{"compound": "amorphous In-Ga-Zn-O (In:Ga:Zn = 5:1:3)", "system": "O atom (bonded to 2 In and 1 Zn at 1.99 to 2.09 Å), defect-free, melt-quenched sample 1", "method": "r²SCAN with semicore states", "remark": "such values missed their lab check; a learned potential made the glass", "electric quadrupole coupling constant C_Q of the O-17 nucleus [MHz]": 4.25}
{"compound": "surface reaction SiF3N(CH3)2_ads → N(CH3)2_ads + SiF3_ads at the Co/Si-terminated (100) surface of CoSi", "method": "harmonic transition-state theory on RPBE//rev-vdW-DF2", "remark": "a lower minimum than the products' lies just after the saddle; the saddle is mainly another motion than the bond's breaking", "log10 of the reverse rate constant in s⁻¹ at 300 °C, per site at unit coverages": -0.4}
{"compound": "gas-phase dissociation In(CH2SiMe3)Cl2⁻ → InCl2⁻ + CH2SiMe3", "method": "ωB97M-V//ωB97X-D3(BJ)", "remark": "not checked against measurements", "dissociation energy D_0 [eV]": 1.21}
{"compound": "H adsorbed on clean Cu(111), coverage 27.3 nm⁻²", "system": "reaction 1/2 H2(g) → H(surface), 0.66 nm^2 surface supercell", "method": "RPBE//r²SCAN+rVV10", "remark": "r2SCAN+rVV10 missed its lab check; a rebuilt layer, which a real surface needn't reach", "average reaction energy from zero to this coverage [eV]": 0.23, "ΔEr averaged over the coverage interval starting at 18.2 nm⁻² and ending at this coverage [eV]": 0.56}
{"compound": "a Ga dangling bond (backed by three N) with added H near the interface of SiO2 on GaN(1-100)", "system": "0.6 Å into the GaN from interface 1", "method": "hybrid DFT (HSE06)", "remark": "one site in one model; a lower structure may be missing; the passivant doesn't stay bonded at the defect; the defect moves or rebonds away from this site; not checked against measurements", "H binding energy at fixed charge state q = +1 (free-atom reference, positive = bound) [eV]": 1.74, "energy released on binding a free H atom when EF lies at the top of the GaN valence band [eV]": 4.10, "binding energy relative to an isolated H atom with the Fermi level at midgap of GaN (positive = bound) [eV]": 2.49}
{"compound": "(CH3)3CNH2 adsorbed on Rh(111)", "method": "optB88-vdW//rev-vdW-DF2", "remark": "the same calculation in rev-vdW-DF2 missed its lab check", "energy of adsorption (negative = exothermic) [eV]": -1.51, "ΔEf (vs. CH4(g), NH3(g), H2(g)) [eV]": 1.09}
{"compound": "reaction Ta(NH)* → TaN* + H* on N-terminated ε-TaN(10-11)", "method": "r²SCAN+rVV10//rev-vdW-DF2", "remark": "this method puts whole depositions too far uphill", "reaction energy relative to isolated adsorbed species, without coadsorbate interactions [eV]": -0.85}
{"compound": "freestanding anatase (I41/amd) TiO2 (101) slab with 4 cation layers", "system": "clean surface", "method": "r²SCAN on r²SCAN+rVV10 geometries", "remark": "not checked against measurements; these methods wrongly put other TiO2 phases below rutile", "energy with the rutile-structured bulk (P42/mnm) taken as zero [meV per cation]": 158.7, "excess energy of the underlying bulk polymorph over bulk rutile (P42/mnm) [meV per cation]": -42.5}
{"compound": "InGaZnO4 (amorphous)", "system": "O atom (bonded to 2 In, 1 Ga and 1 Zn at 1.93 to 2.20 Å), defect-free, melt-quenched sample 7", "method": "LAK on r²SCAN geometries", "remark": "such values missed their lab check; a learned potential made the glass", "electric quadrupole coupling constant C_Q of the O-17 nucleus [MHz]": 2.56}
{"compound": "dissociative attachment of a free electron to GeHI3 (gas phase, products GeI3⁻ and H)", "method": "ωB97M-V//ωB97X-D3(BJ)", "remark": "not checked against measurements", "thermochemical reaction threshold ΔE(0 K) [eV]": -0.86}
{"compound": "an interstitial O2 molecule in amorphous In-Ga oxide (In:Ga = 1:1)", "system": "Fermi level at the conduction band minimum, against O2 gas", "method": "HISS", "remark": "a learned potential made the glass; not checked against measurements, and a related check on crystals missed; without dispersion", "std. dev. of E_form over sites bordering voids at charge 0 [eV]": 0.44, "std. dev. of E_form over sites bordering voids at charge -1 [eV]": 0.27, "std. dev. of E_form over sites bordering voids at charge -2 [eV]": 0.62}
{"compound": "reaction Ni(iPr-dad)* → Ni* + iPr-dad* on Ni(111)", "system": "iPr-dad: 1,4-diisopropyl-1,4-diazabutadiene", "method": "harmonic transition-state theory on RPBE//rev-vdW-DF2", "log10(k1/s⁻¹), forward step, T = 200 °C": 3.4, "log10(k1/s⁻¹), forward step, T = 300 °C": 5.0, "log10(k1/s⁻¹), forward step, T = 400 °C": 6.2, "log10 of the reverse rate constant in s⁻¹ at 300 °C, per site at unit coverages": 9.5}